Calculated properties

According to r2SCAN meta-GGA, BaPt₄Si₂ (space group P4/mmm) has a mass density of 11.59 g/cm3, a signed distance to the hull of all other phases (positive above) of 300 meV/atom, an E_coh per atom of 5.48 eV per atom and a Fermi-level density of states of 0.33 per eV per atom.

At the r2SCAN meta-GGA level, NaIn2O4 (space group Fd-3m) shows a mass density of 5.31 g/cm3, a signed distance to the hull of all other phases (positive above) of 219 meV/atom, an E_coh per atom of 3.98 eV per atom and a Fermi-level density of states of 0.96 per eV per atom.

According to r2SCAN meta-GGA, V2In2N (space group R-3m) has a mass density of 7.19 g/cm3, a signed distance to the hull of all other phases (positive above) of 94 meV/atom, an E_coh per atom of 4.35 eV per atom and a Fermi-level density of states of 0.25 per eV per atom.

At the r2SCAN meta-GGA level, Rb6Pb6Ti4Si2O21 (space group P-31m) shows a mass density of 5.25 g/cm3, a signed distance to the hull of all other phases (positive above) of 2 meV/atom and an E_coh per atom of 5.18 eV per atom.